Task: estimate the BEEF-vdW result for Ni7Fe6Mn (P4/mmm).
Answer: net spin moment 1.5 Bohr magnetons per atom

Task: estimate the GGA-PBEsol result for In2Cu3 (C2/m).
Answer: formation energy per atom 0.1 eV per atom

Task: estimate the PET-OMat-S (machine-learned potential) result for Al3InN3Sb (Cm).
Answer: incompressibility 74 GPa

Task: estimate the DD-PBE0 result for HgTl2PbBr4 (C2/m) (-0.5% biaxial strain in the (100) plane).
Answer: calculated electronic band gap 2.7 eV

Task: estimate the GGA-PBEsol result for Ga3AlCu4O8 (P1).
Answer: average volume per atom 11 Å³ per atom

Q: What does HSE06 give for ScYLa2O6 (P-6m2) (-3% uniaxial deformation along [0001], cell otherwise fixed)?
A: The mean distance to the closest neighbouring atom is 2.228 Å, the distance from scandium to the closest atom in its first coordination shell is 2.180 Å and the longest Sc bond length in the first coordination shell is 2.180 Å.

Task: estimate the HSE03 result for ordered Sc2Te0.5Se2.5 (C2).
Answer: calculated electronic band gap 1.5 eV

Task: estimate the LDA result for UNCl (P4/nmm) (remark: doubtful).
Answer: mean density of states in a window of roughly ±0.2 eV centred on EF 2.229 states/eV per atom and spin polarisation of the electronic states near the Fermi level 99.28 %

Q: What does HSE06+D3 give for C6H6S6 (P2_1/c) (uniaxial [010] strain of +1.6%)?
A: The calculated min. direct gap is 3.554 eV, the directionally averaged hole effective mass (harmonic mean) is 4.066 m_0, the strain-induced change in total energy is 0.074 meV/atom and the stress along the uniaxial loading direction (positive for tension) is 0.242 GPa.

Task: estimate the GGA-PBEsol result for L12 AgPt3 (Pm-3m).
Answer: formation energy per atom 0.0 eV per atom

Q: What does PET-OMat-S (machine-learned potential) give for AlCuAgPt (Pmmm) ([010]–[100] shear strain: +1.5%)?
A: The strain-induced change in total energy is 0.880 meV/atom and the σ_shear is 1.255 GPa.

Q: What does r2SCAN+rVV10 give for Si6C5Sn (P3m1) (under 0.5 GPa pressure)?
A: The cell parameter a is 2.934 Å, the cell parameter along the c axis is 20.31 Å, the ρ_calc is 3.809 g cm⁻³, the mean distance to the closest neighbouring atom is 1.915 Å, the distance from tin to the closest atom in its first coordination shell is 2.696 Å and the longest Sn bond length in the first coordination shell is 2.934 Å.